{"formula": "OH-terminated amorphous Al2O3 (7.2 OH nm⁻²)", "case": "C atom (bonded to 3 H and C; C-C 1.48 Å) of intact adsorbed acetone, coverage 0.90 per nm²", "xc": "r²SCAN on r²SCAN+rVV10 geometries", "remark": "one small patch, and a learned potential made the glass; the surface is metastable, as it has a lower form", "ground-state partial charge on C from Bader analysis [e]": -0.07, "Q_Bader of C (final state, incl. core-hole charge) [e]": -1.17, "adsorbate Bader electron gain in the core-hole state (overstates charge transfer)": 0.11}
{"formula": "amorphous InGaZnO4 of low density (4.75 g/cm³)", "case": "O atom (neighbours Zn at 1.91 Å (which has 4 O), In at 2.07 Å (4 O), In at 2.20 Å (5 O); 2.87 Å from the defect) at an O vacancy (charge 0; the missing O was bonded to 3 In; nearest metals In at 1.8 Å, In at 1.9 Å, In at 2.3 Å, Ga at 3.2 Å and Zn at 3.6 Å)", "xc": "r2SCAN", "remark": "not checked against measurements; a learned potential made the glass; with the core hole its sign may differ", "O 1s XPS binding energy shift (initial-state approximation) referenced to the mean of all O sites in the defect-free film [eV]": -0.11, "O 1s binding energy shift in the initial-state approximation, relative to the same atom without the defect [eV]": 0.22}
{"formula": "O-vacancy defect in a-In-Ga-Zn-O of metal composition In:Ga:Zn = 2:1:1 (atomic)", "case": "mean over O sites bonded to 1 Ga + 2 Zn", "xc": "r2SCAN", "remark": "a learned potential made the glass; not checked against measurements", "ΔE vs the average O site for the +2 charge state [eV]": 0.13}
{"formula": "decomposition of adsorbed MoO2(CH3)Br to adsorbed MoO2Br and adsorbed CH3 on the Mo(111) surface", "xc": "r²SCAN+rVV10//rev-vdW-DF2", "remark": "this method puts whole depositions too far uphill", "ΔE_rxn (species adsorbed separately) [eV]": -0.37}